Simulation summary

DD-PBE0 on HSE06 geometries run on wurtzite AlN, Y_{Al}-V_{N}, charge +2, spin 1/2, about Cs symmetry, nucleus: Al with 4 N at 1.88 to 1.94 Å, 2.95 Å from the atom with the most spin, mean of 2 alike finished: quadrupole coupling eQVzz/h of ²⁷Al = 3.95 MHz, net spin on the atom (in its Voronoi cell) = 0.004 electrons